Calculated properties

gas-phase dissociative electron attachment e⁻ + ZrCl2(OiPr) → ZrCl2⁻ + OiPr by CCSD(T)//ωB97X-D3(BJ) (remark: not checked against measurements) -> reaction threshold energy from thermochemistry at 0 K 3.95 eV
amorphous In-Zn oxide (In:Zn = 5:1), O atom (bonded to 4 In; 3.91 Å from the defect) at interstitial H (charge -1; as a hydroxyl; nearest metals Zn at 2.5 Å, Zn at 2.6 Å, In at 2.7 Å, In at 2.7 Å and In at 2.8 Å) by HSE06 on r2SCAN geometries (remark: such values missed their lab check; a learned potential made the glass; it may ionize in a larger cell; metals trap two of the electrons, and in HSE06 such forms are almost never as stable as charge +1) -> ¹⁷O quadrupolar coupling constant C_Q 2.69 MHz
the reaction Ti(CH3CH(CH3)O)4(g) + 2 Al(CH3)3(g) → TiAl(s) + Al(CH3CH(CH3)O)(CH3)2(g) + 5/6 CH3CH2CH3(g) + 13/6 CH3CHCH2(g) + 1/3 CH3CCH(g) + 3 CO(g) + 6 H2(g) by ωB97M-V with measured sublimation enthalpies and rev-vdW-DF2's formation energy of the solid (remark: this method missed its lab check) -> 298 K reaction enthalpy 8.38 eV
Ta diffusion along the (21-31) twin boundary in hcp Ru by PBEsol (remark: the same calculation in r2SCAN missed its lab check) -> Q ∥ [1̄21̄3̄] (incl. any defect formation) 3.51 eV, activation energy including any defect formation (in the plane, perpendicular to [-12-1-3]) 3.51 eV
AlGa₃P₄ (P4̄3m), Co_{Al} center, alloy with an ordered atomic arrangement by DD-RSH-CAM (remark: this method missed its lab check) -> q_max (stable charge states) 0.00 e, lowest charge state that is stable -1 e
the reaction Rh(CH2CHCH2)(CO)2* → Rh(CH2CHCH)(CO)2* + H* on Rh(111) precovered with 7.9 CO per nm², 1.01 nm² cell by r2SCAN+rVV10//rev-vdW-DF2 (remark: the same calculation in rev-vdW-DF2 missed its lab check on clean surfaces' barriers; the barrier may be too high, as the path starts above the reactants' lowest state; the layer rearranges into a higher form than its reference, and a lower one may exist; the slab's lower magnetic state isn't used) -> energy barrier for the surface reaction from the adsorbed initial state 1.14 eV, transition-state energy relative to the gas-phase reactant -1.69 eV, transition-state energy relative to that on the clean surface, both referenced to the gas phase 1.52 eV
baddeleyite (zirconia), N_{O}–Sc_{Zr}, charge -1, spin 1/2, on the O site with 4 Zr at a mean 2.21 Å, about C1 symmetry, nucleus: O with 4 Zr at 2.14 to 2.32 Å, 2.63 Å from the atom with the most spin by HSE06 (remark: this charge is never the stable one) -> p-orbital spin population in the atom's PAW sphere 0.020 electrons
the gas-phase oxidative addition Rh(MeCp) + CH4 → RhH(MeCp)(CH3) by ωB97M-V//ωB97X-D3(BJ) (remark: this method missed its lab check on activation energies) -> TS enthalpy at 298 K relative to separated reactants (singlet pathway, step 2 of 2) 8.1 kJ mol⁻¹